Compound; Case; Method; Remark; net growth per cycle (GPC) of Rh at 200 °C [atoms/nm²]; net growth per cycle (GPC) of Si at 200 °C [atoms/nm²]
RhSi growth on the Si-terminated (011) surface of MnP-type RhSi (lattice parameters b < a < c) by thermal ALD with [RhCl(CO)2]2 first and SiH4 second; doses: 10 Pa for 2 s then 100 Pa for 10 s, with 5 s purges; a mean-field microkinetic model on optB88-vdW//rev-vdW-DF2 (worse than guessing on published processes); "this model missed its lab check; growth from the precursor alone may be false; the model has no sink for the precursor's carbon, so any that stays limits growth; some by-products' volatility is assumed; saturation is unsure, as dense layers rebuild the surface; self-limited growth"; 5.1; 6.8